With PBE, we obtain for Cs4Au4Hg in #164 a cell volume per atom of 55 A^3/atom.